Relaxed structures from a DFT study of interstitial O near the interface of amorphous ZrO2 on amorphous Al2O3

They can include metastable forms and reference structures, such as a clean host or a free molecule. Learned potentials proposed many of the starting structures, and made any amorphous part.

A periodic cell (Al52O159Zr40, charge -2), relaxed in r2SCAN:
251
Lattice="11 0 0 0 11 0 0 0 23.5601" pbc="T T T"
O 0.739 4.484 0.107
Zr 0.058 6.548 0.149
Al 3.3 7.059 0.083
Zr 4.674 2.36 0.418
Zr 1.194 9.43 0.392
O 2.387 0.133 0.546
O 9.695 3.105 0.516
O 3.746 5.325 0.512
O 7.202 7.237 0.595
Zr 8.219 1.794 0.839
Zr 4.618 9.973 0.775
O 10.18 8.291 1.069
Zr 8.107 8.937 1.07
O 1.725 7.469 1.272
O 4.455 7.687 1.344
O 8.68 10.95 1.485
O 7.525 4.951 1.571
O 0.932 1.904 1.662
O 6.371 9.867 1.697
Zr 5.413 5.81 1.861
O 4.39 1.148 1.953
O 5.094 3.714 2.018
Zr 0.074 3.769 2.143
O 10.289 5.846 2.096
O 0.93 9.712 2.447
O 3.491 9.837 2.515
O 7.023 1.628 2.597
Zr 2.235 0.546 2.726
O 1.678 4.301 3.07
Zr 10.72 7.99 3.071
O 8.53 8.916 3.123
Zr 3.026 7.957 3.15
Zr 8.336 5.305 3.374
O 3.979 6.159 3.352
O 6.69 6.655 3.379
Zr 7.455 10.777 3.449
O 9.543 3.561 3.542
Zr 5.245 2.393 3.581
O 1.326 7.014 3.904
O 3.386 1.559 4.118
O 9.125 0.71 4.202
O 6.998 3.915 4.233
O 1.074 0.702 4.445
O 9.425 6.914 4.387
O 6.096 9.531 4.436
Zr 2.695 5.041 4.599
O 4.441 3.925 4.692
Zr 7.494 7.931 4.867
Zr 8.386 2.477 5.018
O 3.452 8.486 5.047
O 10.94 8.924 4.972
O 6.538 1.402 5.113
Zr 10.475 10.816 5.5
O 1.879 3.4 5.648
O 8.51 9.646 5.639
O 7.521 5.98 5.749
Zr 2.387 1.398 5.961
Zr 5.825 4.756 6.012
Zr 10.911 7.13 6.093
Zr 4.793 9.433 6.129
O 1.615 5.915 6.185
O 4.202 0.398 6.275
O 10.083 1.961 6.263
O 10.201 5.149 6.277
O 4.174 5.947 6.441
O 7.737 3.432 6.718
O 6.53 8.316 6.656
O 1.339 10.854 6.781
O 4.873 3.232 7.205
Zr 0.751 4.109 7.199
Zr 5.765 1.398 7.487
Zr 8.496 5.219 7.536
O 1.122 8.082 7.463
O 7.812 0.812 7.639
O 9.401 7.306 7.645
Zr 7.84 9.705 7.565
O 9.955 10.454 7.552
Zr 2.881 6.886 7.737
O 1.536 2.307 7.911
O 3.776 8.729 7.943
O 6.419 5.243 8.006
O 5.849 10.347 7.951
Zr 9.593 1.619 8.244
O 10.012 3.743 8.423
Zr 0.751 9.869 8.458
O 1.522 5.437 8.556
O 3.938 0.969 8.821
Zr 5.103 4.152 9.084
O 6.144 2.353 9.299
O 4.112 6.023 9.447
O 10.987 0.717 9.53
O 8.411 9.3 9.485
Zr 4.304 10.043 9.54
O 8.574 5.582 9.561
Zr 2.24 1.76 9.775
O 3.188 3.635 9.766
O 2.188 10.415 9.829
Zr 9.471 7.435 9.901
O 0.072 8.682 10.027
O 8.934 2.177 10.102
O 5.788 8.486 10.163
O 2.318 7.401 10.251
Zr 2.116 5.326 10.508
O 0.794 3.722 10.63
Zr 9.576 4.06 10.625
O 5.781 10.936 10.709
O 5.564 4.008 11.132
O 10.626 6.055 11.083
Zr 4.472 7.27 11.099
Zr 7.276 9.621 11.171
Zr 5.668 1.86 11.298
O 3.711 1.597 11.434
Zr 10.123 0.866 11.487
O 3.674 9.113 11.456
O 8.45 7.823 11.567
Zr 1.539 8.954 11.577
O 1.269 1.451 11.72
O 8.108 0.427 11.915
O 8.196 4.439 12.139
O 3.246 5.887 12.215
O 6.165 6.577 12.217
O 10.887 10.103 12.237
O 10.147 2.746 12.272
Al 0.855 3.162 12.345
Al 6.483 4.837 12.321
Al 2.73 1.229 12.889
Al 10.758 6.272 12.862
O 1.13 7.423 12.952
O 6.361 2.089 13.134
Al 7.578 7.341 13.117
O 7.063 9.107 13.137
O 0.673 4.776 13.185
O 2.076 10.471 13.262
O 2.15 2.865 13.548
Al 8 1.33 13.582
O 9.102 6.288 13.673
O 9.771 0.723 13.831
Al 2.718 6.561 13.827
O 4.158 0.675 13.878
Al 0.279 10.612 14.044
O 6.595 4.711 14.073
O 3.488 8.158 14.088
Al 8.366 4.549 14.16
Al 3.5 9.983 14.314
O 8.596 2.816 14.475
O 4.323 5.91 14.729
O 7.045 0.395 14.765
Al 5.49 1.42 14.841
Al 1.435 4.043 14.816
Al 6.876 9.634 14.822
O 6.805 7.413 14.909
O 0.77 1.117 15.128
Al 10.148 2.052 15.112
O 0.057 9.321 15.139
Al 4.876 7.578 15.185
O 5.143 9.474 15.228
O 1.825 5.795 15.259
Al 5.371 4.655 15.356
O 10.741 3.807 15.451
O 5.129 2.97 15.649
O 8.221 9.232 15.928
O 2.867 10.582 15.864
O 8.32 5.237 15.995
Al 2.192 1.23 16.177
O 2.239 3.142 16.15
Al 8.181 7.318 16.156
O 9.939 7.034 16.434
O 5.117 0.745 16.533
O 9.464 1.226 16.535
Al 10.066 5.047 16.634
Al 10.976 8.488 16.618
O 4.415 7.607 16.879
Al 4.33 10.165 16.907
Al 8.925 10.539 16.875
Al 1.938 6.183 16.997
O 5.841 5.107 17.067
O 1.514 7.86 17.376
Al 7.5 4.568 17.526
Al 5.315 2.055 17.686
O 0.474 5.356 17.67
O 7.392 7.323 17.742
O 10.296 9.8 17.734
O 2.718 1.511 17.837
Al 8.541 1.961 17.845
O 6.973 2.812 17.763
O 9.269 3.854 17.84
Al 2.588 3.347 17.877
O 5.655 9.571 17.947
O 3.066 5.269 17.985
Al 5.699 7.844 18.045
O 7.844 0.248 18.082
O 3.12 10 18.309
Al 4.813 5.159 18.533
O 4.301 3.339 18.586
Al 2.212 8.646 18.831
O 5.1 0.907 19.145
Al 6.571 10.546 19.098
O 1.322 3.43 19.178
O 7.793 5.224 19.208
Al 3.136 0.476 19.331
O 5.316 6.707 19.346
Al 0.444 4.93 19.396
Al 10.797 10.413 19.357
O 9.219 2.053 19.464
Al 7.943 7.091 19.503
O 1.048 0.585 19.603
Al 8.845 3.855 19.765
O 9.62 7.257 19.781
O 0.764 9.018 19.77
O 7.204 8.964 19.803
O 1.13 6.321 20.179
O 3.083 7.934 20.181
Al 1.195 2.125 20.386
O 5.401 4.535 20.377
O 2.943 1.904 20.501
Al 4.015 3.316 20.488
Al 0.024 7.676 20.604
O 9.583 10.742 20.572
O 10.309 4.337 20.662
O 6.855 0.355 20.759
Al 8.385 1.272 20.828
O 3.871 10.489 20.819
Al 2.713 6.355 21.012
O 7.939 3.12 21.136
Al 5.724 6.128 21.163
O 7.257 7.01 21.244
Al 5.155 0.66 21.277
O 2.943 4.542 21.261
Al 4.008 8.829 21.472
Al 7.127 8.774 21.546
O 5.068 2.463 21.645
Al 6.456 3.541 21.877
O 4.285 6.884 21.938
O 0.494 2.393 22.027
O 0.139 8.127 22.33
O 5.586 9.121 22.306
Al 9.642 10.57 22.308
Al 10.37 3.828 22.515
O 8.729 1.052 22.561
O 6.364 5.12 22.638
O 1.938 6.318 22.645
O 8.443 9.313 22.617
O 9.442 5.485 22.908
O 5.032 0.507 23.095
Al 2.485 4.515 23.061
O 3.051 8.85 23.052
O 0.158 10.941 23.083
O 2.761 2.758 23.396
Al 1.311 1.5 23.474
O 6.672 2.695 23.501
Al 7.786 5.722 23.507

A periodic cell (Al52O159Zr40), relaxed in r2SCAN:
251
Lattice="11 0 0 0 11 0 0 0 23.5601" pbc="T T T"
O 0.709 4.488 0.141
Al 3.288 7.105 0.083
Zr 0.022 6.539 0.171
Zr 4.63 2.262 0.445
Zr 1.129 9.438 0.396
O 9.625 3.095 0.531
O 3.734 5.378 0.547
O 7.095 7.228 0.539
O 2.329 0.125 0.591
Zr 8.142 1.79 0.849
Zr 4.486 9.964 1.038
O 10.104 8.281 1.056
Zr 8.038 8.904 1.061
O 1.672 7.518 1.282
O 4.382 7.749 1.412
O 8.598 10.929 1.445
O 7.442 4.957 1.596
O 0.86 1.919 1.668
O 6.314 9.803 1.764
Zr 5.356 5.782 1.888
O 4.337 1.075 2.009
O 5.013 3.664 2.018
O 10.221 5.849 2.119
Zr 0.011 3.784 2.163
O 0.796 9.771 2.415
O 6.961 1.601 2.611
O 3.361 9.854 2.718
Zr 2.106 0.581 2.772
O 1.629 4.306 3.07
Zr 10.641 8.031 3.065
O 8.5 8.915 3.118
Zr 2.964 7.918 3.251
Zr 8.293 5.324 3.401
O 3.934 6.136 3.377
O 6.646 6.68 3.384
Zr 7.43 10.76 3.46
Zr 5.188 2.373 3.606
O 9.494 3.58 3.571
O 1.248 7.035 3.928
O 3.306 1.586 4.134
O 9.08 0.725 4.205
O 6.949 3.912 4.227
O 9.39 6.94 4.402
O 0.99 0.737 4.471
O 6.05 9.55 4.461
Zr 2.656 4.992 4.612
O 4.405 3.91 4.701
Zr 7.458 7.932 4.881
Zr 8.356 2.49 5.032
O 10.904 8.952 4.97
O 6.484 1.433 5.166
O 3.424 8.383 5.163
Zr 10.418 10.827 5.524
O 8.466 9.667 5.638
O 1.808 3.398 5.653
O 7.52 5.971 5.715
Zr 2.344 1.41 5.985
Zr 5.82 4.753 5.99
Zr 10.903 7.143 6.073
O 1.601 5.917 6.18
Zr 4.772 9.445 6.151
O 4.155 0.413 6.301
O 10.047 1.966 6.282
O 10.192 5.168 6.294
O 4.161 5.915 6.456
O 7.713 3.452 6.724
O 6.503 8.308 6.669
O 1.31 10.858 6.781
O 4.855 3.26 7.195
Zr 0.738 4.13 7.226
Zr 5.765 1.425 7.435
Zr 8.49 5.245 7.542
O 1.101 8.09 7.462
O 7.795 0.813 7.641
O 9.376 7.326 7.648
Zr 7.82 9.7 7.576
O 9.934 10.458 7.576
Zr 2.881 6.907 7.687
O 1.572 2.326 7.925
O 5.832 10.365 7.934
O 6.422 5.302 7.979
O 3.761 8.75 7.978
Zr 9.561 1.624 8.255
O 10.006 3.747 8.435
Zr 0.753 9.875 8.46
O 1.54 5.465 8.562
O 3.997 1.023 8.896
Zr 5.092 4.232 9.035
O 6.184 2.435 9.225
O 4.092 6.075 9.44
O 0.004 0.746 9.528
O 8.41 9.305 9.494
Zr 4.32 10.063 9.545
O 8.588 5.596 9.574
Zr 2.251 1.782 9.792
O 3.211 3.651 9.797
O 2.199 10.441 9.829
Zr 9.479 7.455 9.905
O 8.928 2.184 10.125
O 0.071 8.722 10.053
O 5.795 8.507 10.172
O 2.3 7.421 10.332
Zr 2.12 5.344 10.512
O 0.805 3.728 10.64
Zr 9.59 4.069 10.626
O 5.841 10.97 10.691
Zr 5.625 1.91 11.115
O 5.593 4.069 11.076
O 10.652 6.083 11.093
Zr 4.478 7.294 11.103
Zr 7.298 9.631 11.183
Zr 10.176 0.862 11.465
O 3.711 1.591 11.473
O 3.694 9.153 11.464
O 8.458 7.848 11.585
Zr 1.567 8.974 11.584
O 1.278 1.457 11.761
O 8.205 0.373 11.941
O 8.232 4.48 12.159
O 3.265 5.899 12.226
O 6.169 6.587 12.234
O 10.159 2.74 12.275
Al 6.508 4.851 12.298
O 10.925 10.111 12.299
Al 0.865 3.192 12.363
Al 2.72 1.252 12.924
Al 10.773 6.299 12.871
O 6.447 2.133 12.956
O 1.137 7.469 13.032
Al 7.575 7.364 13.119
O 0.666 4.797 13.207
O 7.019 9.121 13.164
O 2.114 10.469 13.341
Al 8.104 1.368 13.522
O 2.213 2.93 13.527
O 9.11 6.337 13.692
Al 2.742 6.588 13.812
O 4.183 0.721 13.92
O 9.808 0.753 13.867
O 6.602 4.641 14.062
Al 8.395 4.569 14.143
O 3.567 8.177 14.082
Al 0.307 10.672 14.053
Al 5.612 1.575 14.44
Al 3.569 10.006 14.36
O 8.643 2.84 14.464
O 7.025 0.5 14.728
Al 1.519 4.06 14.839
O 4.372 5.895 14.755
Al 6.885 9.729 14.82
O 6.795 7.333 14.904
O 0.877 1.18 15.048
Al 10.224 2.12 15.088
Al 4.937 7.572 15.144
O 1.919 5.811 15.243
O 5.192 9.518 15.31
Al 5.414 4.64 15.355
O 10.809 9.642 15.392
O 10.826 3.822 15.489
O 5.249 2.847 15.633
O 8.226 9.201 15.842
O 2.953 10.595 15.926
O 8.419 5.213 15.967
Al 8.218 7.325 16.078
Al 2.213 1.238 16.208
O 2.377 3.138 16.154
O 9.988 7.077 16.373
O 9.662 1.241 16.518
Al 10.204 5.165 16.605
Al 9.31 10.441 16.575
Al 0.047 8.465 16.678
O 4.354 7.669 16.835
Al 2.141 6.204 16.982
O 5.071 0.625 17.075
O 5.858 4.991 17.082
Al 4.248 9.916 17.059
O 1.601 7.883 17.342
Al 5.508 2.361 17.408
O 7.24 2.876 17.532
Al 7.63 4.695 17.53
O 0.659 5.456 17.554
O 7.404 7.153 17.677
O 8.032 0.021 17.823
Al 8.533 1.702 17.767
O 10.352 9.697 17.82
O 2.528 1.484 17.908
Al 2.536 3.34 17.934
O 3.174 5.216 18.012
Al 5.687 7.658 17.999
O 9.536 4.347 18.107
O 5.612 9.378 18.139
O 2.996 9.983 18.398
O 5.579 0.837 18.491
O 4.36 3.206 18.549
Al 4.867 5.016 18.621
Al 2.115 8.596 18.895
Al 6.843 10.353 18.928
O 1.17 3.502 19.126
Al 0.143 5 19.237
O 7.601 5.136 19.284
O 5.3 6.618 19.341
Al 2.74 0.454 19.423
O 9.126 2.067 19.355
Al 10.704 10.359 19.43
Al 8.006 6.987 19.474
O 0.896 0.592 19.72
O 9.726 6.858 19.673
O 7.619 8.88 19.689
Al 8.786 3.85 19.796
O 0.672 8.955 19.848
O 1.121 6.214 20.158
O 3.033 7.889 20.191
O 2.773 1.963 20.446
Al 1.022 2.253 20.382
O 5.312 4.447 20.428
O 6.784 0.359 20.487
Al 3.967 3.207 20.574
Al 0.003 7.526 20.616
O 9.49 10.791 20.599
O 10.246 4.243 20.74
Al 8.307 1.286 20.777
O 3.757 10.598 20.771
Al 2.682 6.284 21.017
O 7.836 3.047 21.089
Al 5.715 6.086 21.168
O 7.249 6.988 21.186
O 2.951 4.497 21.343
Al 7.224 8.738 21.399
Al 3.949 8.851 21.404
Al 5.263 0.274 21.49
O 5.053 2.232 21.605
O 5.629 9.336 21.789
Al 6.367 3.453 21.862
O 4.309 6.923 21.946
O 0.441 2.386 22.082
O 0.055 8.049 22.315
Al 9.543 10.613 22.346
O 8.546 1.038 22.54
Al 10.333 3.83 22.549
O 6.368 5.067 22.587
O 8.388 9.302 22.605
O 1.935 6.329 22.664
O 9.397 5.487 22.946
Al 2.469 4.522 23.117
O 3.087 8.899 23.053
O 0.08 10.939 23.092
O 5.088 0.367 23.256
O 2.743 2.751 23.439
Al 1.262 1.504 23.493
O 6.585 2.69 23.518
Al 7.731 5.692 23.525

A periodic cell (Al52O159Zr40), relaxed in r2SCAN:
251
Lattice="11 0 0 0 11 0 0 0 23.5601" pbc="T T T"
O 0.684 4.49 0.137
Al 3.237 7.093 0.129
Zr 10.997 6.537 0.161
Zr 4.615 2.263 0.425
Zr 1.087 9.438 0.385
O 9.589 3.094 0.534
O 2.295 0.12 0.573
O 3.705 5.375 0.557
O 7.047 7.222 0.556
Zr 8.117 1.781 0.838
O 10.062 8.269 1.047
Zr 4.449 9.978 1.04
Zr 8.005 8.898 1.062
O 1.629 7.507 1.289
O 4.353 7.745 1.439
O 8.577 10.916 1.423
O 7.422 4.957 1.612
O 0.835 1.92 1.657
O 6.281 9.804 1.755
Zr 5.341 5.787 1.895
O 4.322 1.06 1.978
O 4.992 3.654 2.01
O 10.202 5.846 2.115
Zr 10.99 3.785 2.161
O 0.752 9.773 2.398
O 6.941 1.592 2.595
O 3.322 9.855 2.719
Zr 2.071 0.582 2.762
O 1.61 4.303 3.066
Zr 10.624 8.022 3.054
O 8.473 8.913 3.116
Zr 2.951 7.915 3.268
Zr 8.276 5.315 3.418
O 3.918 6.128 3.385
O 6.623 6.674 3.396
Zr 7.412 10.76 3.462
Zr 5.174 2.368 3.594
O 9.483 3.578 3.579
O 1.23 7.032 3.931
O 3.288 1.581 4.111
O 9.069 0.714 4.196
O 6.932 3.897 4.229
O 9.377 6.937 4.398
O 0.974 0.73 4.466
O 6.039 9.541 4.46
Zr 2.645 4.979 4.61
O 4.393 3.896 4.703
Zr 7.448 7.927 4.882
Zr 8.349 2.479 5.034
O 10.892 8.946 4.961
O 6.485 1.411 5.148
O 3.413 8.378 5.168
Zr 10.406 10.816 5.524
O 1.795 3.385 5.644
O 8.457 9.661 5.643
O 7.518 5.956 5.708
Zr 2.338 1.399 5.976
Zr 5.809 4.75 5.992
Zr 10.899 7.136 6.066
O 1.596 5.908 6.176
Zr 4.768 9.441 6.152
O 4.156 0.41 6.279
O 10.036 1.948 6.282
O 10.187 5.161 6.293
O 4.156 5.91 6.455
O 7.71 3.438 6.726
O 6.497 8.296 6.669
O 1.306 10.848 6.774
O 4.859 3.252 7.195
Zr 0.734 4.12 7.222
Zr 5.761 1.415 7.433
Zr 8.488 5.235 7.545
O 1.094 8.084 7.455
O 7.79 0.799 7.649
O 9.369 7.318 7.647
Zr 7.816 9.686 7.582
O 9.933 10.447 7.58
Zr 2.873 6.904 7.691
O 1.573 2.317 7.913
O 5.827 10.355 7.923
O 6.423 5.294 7.979
O 3.756 8.747 7.974
Zr 9.556 1.611 8.261
O 10.007 3.733 8.434
Zr 0.758 9.87 8.46
O 1.53 5.458 8.555
O 3.991 1.007 8.864
Zr 5.097 4.217 9.04
O 6.184 2.419 9.226
O 4.101 6.066 9.427
O 0.011 0.739 9.526
O 8.412 9.291 9.496
Zr 4.324 10.057 9.54
O 8.6 5.586 9.577
Zr 2.263 1.782 9.779
O 3.211 3.657 9.775
O 2.206 10.435 9.829
Zr 9.485 7.449 9.907
O 8.937 2.174 10.136
O 0.072 8.721 10.056
O 5.808 8.504 10.157
O 2.302 7.423 10.286
Zr 2.118 5.349 10.503
O 0.822 3.713 10.64
Zr 9.609 4.057 10.63
O 5.856 10.964 10.675
Zr 5.662 1.898 11.126
O 5.606 4.056 11.08
O 10.673 6.071 11.089
Zr 4.503 7.279 11.079
Zr 7.304 9.622 11.192
O 3.733 1.611 11.434
Zr 10.201 0.851 11.472
O 3.702 9.132 11.457
O 8.477 7.85 11.597
Zr 1.585 8.964 11.577
O 1.312 1.44 11.756
O 8.231 0.348 11.947
O 8.258 4.468 12.158
O 3.269 5.924 12.198
O 6.193 6.57 12.215
O 10.194 2.73 12.283
Al 6.533 4.835 12.3
O 10.968 10.113 12.309
Al 0.904 3.173 12.366
Al 2.77 1.228 12.9
Al 10.795 6.293 12.866
O 6.505 2.132 12.954
O 1.155 7.469 13.015
Al 7.579 7.354 13.122
O 0.716 4.797 13.196
O 6.995 9.107 13.167
O 2.141 10.482 13.41
Al 8.136 1.347 13.533
O 2.252 2.909 13.534
O 9.133 6.324 13.69
O 4.295 0.644 13.781
Al 2.77 6.603 13.797
O 9.834 0.746 13.871
O 6.632 4.62 14.064
O 3.576 8.195 14.125
Al 0.344 10.684 14.069
Al 8.422 4.563 14.154
Al 5.648 1.536 14.408
Al 3.626 10.026 14.42
O 8.665 2.831 14.473
O 7.047 0.469 14.728
O 4.405 5.86 14.652
Al 1.545 4.114 14.824
Al 6.875 9.695 14.839
O 6.798 7.324 14.903
O 0.877 1.218 15.064
Al 10.243 2.134 15.095
O 1.968 5.856 15.241
Al 4.927 7.535 15.17
Al 5.406 4.606 15.32
O 5.202 9.486 15.419
O 10.845 9.65 15.41
O 10.849 3.85 15.479
O 5.236 2.794 15.594
O 8.244 9.186 15.834
O 3.132 10.865 15.93
O 8.443 5.215 15.97
O 2.419 3.233 16.142
Al 8.215 7.32 16.086
Al 2.218 1.383 16.182
O 9.99 7.088 16.384
O 9.673 1.234 16.514
Al 10.263 5.208 16.601
Al 9.334 10.429 16.555
Al 0.07 8.458 16.696
O 4.29 7.329 16.829
Al 2.315 6.281 16.984
O 5.851 4.885 17.07
Al 4.323 10.338 17.212
Al 5.53 2.398 17.368
O 1.63 7.922 17.361
O 5.375 0.71 17.541
Al 7.643 4.689 17.511
O 0.75 5.509 17.518
O 7.271 2.867 17.555
O 7.34 7.147 17.655
O 8.041 0.002 17.809
Al 8.544 1.677 17.762
O 10.338 9.677 17.825
O 2.496 1.587 17.886
Al 2.527 3.421 17.941
Al 5.589 7.612 17.977
O 9.594 4.418 18.121
O 3.201 5.179 18.087
O 5.507 9.328 18.154
O 2.895 10.088 18.346
O 4.405 3.151 18.603
Al 4.907 4.968 18.654
Al 6.814 10.313 18.841
Al 2.126 8.664 18.906
O 1.154 3.55 19.109
Al 0.153 5.042 19.185
O 9.16 2.095 19.334
O 7.599 5.13 19.26
Al 2.599 0.569 19.367
O 5.317 6.584 19.354
Al 7.962 6.998 19.447
Al 10.676 10.374 19.419
O 0.776 0.697 19.633
O 9.682 6.916 19.671
O 7.588 8.89 19.652
Al 8.808 3.872 19.785
O 0.677 8.998 19.872
O 4.258 0.083 20.142
O 3.049 7.835 20.136
O 1.071 6.234 20.172
O 6.796 0.463 20.292
Al 0.91 2.333 20.378
O 2.655 2.006 20.499
O 5.314 4.434 20.46
Al 3.935 3.181 20.581
Al 10.972 7.562 20.606
O 9.466 10.788 20.602
Al 8.326 1.304 20.73
O 10.268 4.235 20.738
Al 2.642 6.263 20.993
O 3.19 10.399 20.95
O 7.854 3.068 21.085
Al 5.699 6.082 21.176
O 7.216 7.004 21.172
O 2.947 4.505 21.346
Al 3.914 8.733 21.445
Al 7.176 8.746 21.353
Al 5.414 0.363 21.465
O 5.054 2.257 21.63
O 5.565 9.413 21.628
Al 6.373 3.479 21.853
O 4.304 6.936 21.962
O 0.373 2.379 22.101
O 0.032 8.062 22.317
Al 9.483 10.606 22.348
O 8.447 1.014 22.509
Al 10.297 3.835 22.554
O 6.36 5.082 22.599
O 8.308 9.303 22.59
O 1.917 6.332 22.657
O 9.367 5.487 22.944
Al 2.448 4.521 23.115
O 3.069 8.866 23.092
O 0.021 10.935 23.099
O 5.078 0.352 23.211
O 2.721 2.75 23.433
Al 1.233 1.503 23.479
O 6.572 2.706 23.517
Al 7.713 5.692 23.549
